Simulation summary

formula; space group; system; method; remark; result
Nb6MoPt; Pm-3, No. 200; -; HSE06; -; near-Fermi-level density of states (DOS, window half-width ≈ 0.2 eV) 0.736 states/eV per atom
TiNbGa2As2; P4mm; -; r²SCAN; -; "mass per unit volume 7.028 g/cm3; mean nearest-neighbor separation 2.604 angstrom; lattice parameter along the a axis 3.580 angstrom; cell length c 7.930 angstrom; average Ga-site bond length (8 nearest neighbors) 2.679 angstrom"
CsK2InCl6; R3, No. 146; -; PBEsol; doubtful; harmonic average of the effective mass of holes over crystal directions 4.911 m0
TaMoCo2; Cmmm, No. 65; -; PET-OMAD-S (machine-learned potential); -; bulk modulus K 246 GPa
Ti2Hf2CN3; Imm2, No. 44; -; LDA; -; near-Fermi-level density of states (DOS, window half-width ≈ 0.2 eV) 0.329 states/eV per atom
RbKBr2F2; Cmcm, No. 63; +1.5% (100) biaxial strain; optB86b-vdW; -; calculated lowest direct bandgap 2.105 eV
Co2Pd3Pt3; Fmmm, No. 69; -; HSE06; -; "near-Fermi-level density of states (DOS, window half-width ≈ 0.4 eV) 0.501 states/eV per atom; degree of spin polarisation around EF -37.72 %; maximum phonon frequency at Γ (simulation cell) 240.4 cm⁻¹; maximum local spin moment 2.536 μ_B"
LaScAg2F8; I4/mmm, No. 139; -; PBEsol; -; low-frequency dielectric constant 12.9
TaW2Ga; P4/mmm; -; PBEsol; -; "near-Fermi-level density of states (DOS, window half-width ≈ 0.2 eV) 0.695 states/eV per atom; average vF 3.604 10⁵ m/s; shear modulus (VRH average) 100.8 GPa; aggregate Young's modulus Y (VRH) 265.6 GPa; stiffness matrix element C11 321.7 GPa; stiffness matrix element C12 206.0 GPa"
Hg4ZnSe2Te3; R3m; -; GAM; -; "shear modulus (VRH average) 11.26 GPa; aggregate Young's modulus Y (VRH) 30.02 GPa; stiffness matrix element C11 45.08 GPa; stiffness matrix element C12 23.93 GPa; stiffness matrix element C13 18.76 GPa; stiffness matrix element C33 56.28 GPa"
LiCuHfBr6; R3, No. 146; sheared by +2.25% between the [1-100] and [0001] axes; r²SCAN+D3(BJ); without LO-TO splitting; highest Γ-point phonon frequency 253 cm⁻¹
HfNbMo; Imma, No. 74; -; SevenNet-0 (machine-learned potential); -; bulk modulus K 172 GPa